First-principles data

1. Si-doped wurtzite Al$_{0.75}$Sc$_{0.25}$N with Si on 6.25% of cation sites and charge-compensating vacancies on 2.08% of cation sites, (0001) film at +2% biaxial strain, one quasi-random Al32Sc12Si3N48 cell: r2SCAN+rVV10 (remark: not checked against measurements) static permittivity perpendicular to c (at fixed strain) 9.59, static permittivity along c (at fixed strain) 13.52
2. wurtzite AlN with Ca on 8.33% of the cation sites and Si on 8.33% of the cation sites, (0001) film at +1% biaxial strain, one quasi-random Al40Ca4Si4N48 cell: r2SCAN+rVV10 (remark: not checked against measurements) static permittivity perpendicular to c (at fixed strain) 8.59, static permittivity along c (at fixed strain) 10.12
3. oxygen-doped wurtzite Al$_{0.75}$Sc$_{0.25}$N (6.25% of the anion sites) with 2.08% compensating cation vacancies, (0001) film at -1% biaxial strain, one quasi-random Al35Sc12N45O3 cell: LDA (remark: not checked against measurements) static permittivity perpendicular to c (at fixed strain) 9.09, static permittivity along c (at fixed strain) 11.65
4. wz-AlN with a cation-site Sc concentration of 41.7%, (0001) film at +1% biaxial strain, one quasi-random Al28Sc20N48 cell: r2SCAN+rVV10 (remark: not checked against measurements) static permittivity perpendicular to c (at fixed strain) 9.90, static permittivity along c (at fixed strain) 15.52